Computed values

Within r2SCAN on r2SCAN+rVV10 geometries, reacted SiH2(NEt2)2 (split into C4H12NSi (on O) and C4H10N (on Si)) on dried a-SiO2 with strained, exposed Si atoms and 1.4 free OH groups per nm² (areal coverage of 0.69 per square nanometer) (remark: one small patch, and a learned potential made the glass; the surface is metastable, as it has a lower form; other products may be lower) is found to have an adsorbate-induced VL shift vs. the surface before adsorption of -0.80 eV. Within r2SCAN on r2SCAN+rVV10 geometries, intact adsorbed AlCl3 on Si(100)-(2×1) with one NH2 and one H coadsorbed on each dimer in a non-alternating arrangement along the row (areal coverage of 0.85 per square nanometer) is found to have an adsorbate-induced VL shift vs. the surface before adsorption of 1.16 eV. Intact adsorbed HBr on a-Al2O3 with F coverage of 7.2 nm⁻² (areal coverage of 0.90 per square nanometer) was studied in r2SCAN on r2SCAN+rVV10 geometries (remark: one small patch, and a learned potential made the glass; the surface is metastable, as it has a lower form; a bond of the surface opens), where its adsorbate-induced VL shift vs. the surface before adsorption equals -0.06 eV. Intact adsorbed Si(OEt)4 on monoclinic HfO2(-111) hydroxylated to 2.3 bridged and 2.3 terminal OH groups/nm² (areal coverage of 0.76 per square nanometer) was studied in r2SCAN on r2SCAN+rVV10 geometries, where its adsorbate-induced VL shift vs. the surface before adsorption equals -0.60 eV.